NbIrSi (001) [Pnma], slab thickness = 14.5 Å by LDA → electronic DOS in a window of about ±0.2 eV centered on the Fermi energy 0.650 states/eV per atom
NbW2SiGe5 (010) [Cm], slab thickness = 4.7 Å by PBEsol → electronic DOS in a window of about ±0.2 eV centered on the Fermi energy 0.635 states/eV per atom
rock-salt ZrC [Fm-3m], (001) surface, 18.7 Å film by PBEsol → electronic DOS in a window of about ±0.2 eV centered on the Fermi energy 0.121 states/eV per atom
Ni2Ge (dinickel germanide) [P63/mmc], (10-10) slab, slab thickness = 3.5 Å by PBE (remark: doubtful) → electronic DOS in a window of about ±0.2 eV centered on the Fermi energy 0.646 states/eV per atom
bct indium by PBE+D3(BJ) → electronic DOS in a window of about ±0.2 eV centered on the Fermi energy 0.452 states/eV per atom, average electron speed at the Fermi level 15.25 10⁵ m/s
PdZnAl4 (11-20) [R-3m], slab thickness = 8.3 Å by PBEsol → electronic DOS in a window of about ±0.2 eV centered on the Fermi energy 0.442 states/eV per atom
Ta2VN3 [P-62m] by PBEsol → electronic DOS in a window of about ±0.2 eV centered on the Fermi energy 0.203 states/eV per atom, GH 187.9 GPa, aggregate Young's modulus Y (VRH) 474.5 GPa, elastic stiffness c11 553.7 GPa, elastic stiffness c12 242.6 GPa, elastic stiffness c13 175.2 GPa
Au2SnTe3 (100) [Imm2], slab thickness = 9.1 Å by PBEsol → electronic DOS in a window of about ±0.2 eV centered on the Fermi energy 0.566 states/eV per atom
dhcp Al [P63/mmc], (0001) surface, 11.8 Å film by LDA (remark: doubtful) → electronic DOS in a window of about ±0.2 eV centered on the Fermi energy 0.487 states/eV per atom
WTiC2 [P-6m2], (11-20) surface, 7.2 Å film by PBEsol (remark: doubtful: the k-mesh, or the interpolation on it, may be too coarse) → electronic DOS in a window of about ±0.2 eV centered on the Fermi energy 0.522 states/eV per atom
MnP-type zirconium monotelluride (010), slab thickness = 7.6 Å by PBE → electronic DOS in a window of about ±0.2 eV centered on the Fermi energy 0.679 states/eV per atom
CoNiGeSi [Pmm2] by LDA → electronic DOS in a window of about ±0.2 eV centered on the Fermi energy 0.514 states/eV per atom, average electron speed at the Fermi level 3.195 10⁵ m/s
PtPdNi2 (110) [Pmmm], slab thickness = 4.3 Å by PBE → electronic DOS in a window of about ±0.2 eV centered on the Fermi energy 1.785 states/eV per atom, spin polarization P close to the Fermi level -68.89 %, maximum atom-resolved spin moment 0.878 μ_B
FeSb2 (iron diantimonide) [Pnnm], (001) slab, slab thickness = 6.2 Å by PBEsol (remark: doubtful) → electronic DOS in a window of about ±0.2 eV centered on the Fermi energy 0.928 states/eV per atom
L11 NiCu (10-10), slab thickness = 3.5 Å by LDA → electronic DOS in a window of about ±0.2 eV centered on the Fermi energy 1.418 states/eV per atom
CoAg [P-6m2], (11-20) surface, 8.0 Å film by LDA → electronic DOS in a window of about ±0.2 eV centered on the Fermi energy 1.091 states/eV per atom, spin polarization P close to the Fermi level -67.62 %, maximum atom-resolved spin moment 1.739 μ_B